First-principles data

## TiSi2 (Cmcm), Ar migration by the interstitial mechanism, on the way Ar takes a site of Si and pushes that atom out
r2SCAN meta-GGA results
remark: not checked against measurements; the lowest interstitial has a host atom off its site, which may take a high barrier to reach; the small cell strains the interstitial, raising its energy; the small cell strains the saddle, raising its energy; the barrier within one plane is at rougher settings; one hop wasn't confirmed by a DFT saddle, so a barrier may be higher; a lower path may have been missed; reaching this path from the most stable site may cost more
activation energy for migration in the (010) plane neglecting zero-point energy: 1.01 eV
(010) in-plane migration barrier with zero-point correction: 0.99 eV